Computed values

Calculations on the Ga_As–V_As pair in ZB GaAs (charge +1, atom: As with 4 Ga at 2.41 to 2.50 Å, 4.6 Å from the defect) with HSE06 ΔSCF on r²SCAN geometries (remark: such values missed their lab check; one k-point can split like atoms by about 0.3 eV) yield a core-level As 3d binding-energy shift (relative to the perfect crystal) of 0.34 eV.